Computed values

formula	system	method	remark	result
the reaction CHC(O)O* + O* → CC(O)O* + OH* on Rh(100)	-	harmonic transition-state theory on rev-vdW-DF2	this method missed its lab check on barriers	log10 of the forward rate constant in s⁻¹ (200 °C, per site at unit coverages) 4.9; log10 of the forward rate constant in s⁻¹ (300 °C, per site at unit coverages) 6.2; log10 of the forward rate constant in s⁻¹ (400 °C, per site at unit coverages) 7.1; log10 of the backward rate constant in s⁻¹ (300 °C, per site at unit coverages) 6.1
the reaction Mo(PhEt)2* + O* → Mo(PhEt)* + cyclo[C(CH2CH3)CHCH(O)CHCHCH]* on Mo(111)	PhEt: ethylbenzene	harmonic transition-state theory on optB88-vdW//rev-vdW-DF2	the same calculation in rev-vdW-DF2 missed its lab check on barriers; an adsorbate's ring lies on the surface, and has nearly left its metal; the barrier may be far too high, as the path may not begin at the reactant's lowest pose; only an estimate, as no saddle converged	log10 of the forward rate constant in s⁻¹ (200 °C, per site at unit coverages) 6.3; log10 of the forward rate constant in s⁻¹ (300 °C, per site at unit coverages) 7.4; log10 of the forward rate constant in s⁻¹ (400 °C, per site at unit coverages) 8.1